Calculated properties

ordered Mg0.125Cd0.875S0.125Se0.875 (P3m1, No. 156), point defect Zn_Cd (site 6 of 7), 1 in 21 / DFT-HSE06 / theoretical widest gap near the Fermi level 1.736 eV / theoretical gap between filled and empty levels 1.736 eV
ScCuOS (R-3m, No. 166) / DFT-PBEsol (remark: without LO-TO splitting) / top optical phonon 501 cm-1
Ga2GeTe (I-42d, No. 122) / r²SCAN+rVV10 (remark: doubtful: it includes the strain energy of another functional's geometry) / energy of formation -0.22 eV/atom
2H-TaSe2 (P63/mmc, No. 194), point defect Te_Ta, 1 in 8 / HSE06+D3(BJ) (remark: doubtful: this method may have relaxed the cell to another structure than the given one) / substitution energy 4.03 eV